Formula & System & Theory & Remark & log K for binding at 25 °C \\
\hline
Ga(C2H3O2)2(H2O)4+ + C2H3O2- = Ga(C2H3O2)3(H2O)3 + H2O (aqueous) & ligand, in any protonation state: acetate & PBE0-D3(BJ)/SMD//B3LYP-D4 with 12 explicit outer waters & the same calculation in ωB97M-V/SMD missed its lab check; the method's mean absolute error on like measurements is 3.3 log units & 3.4 \\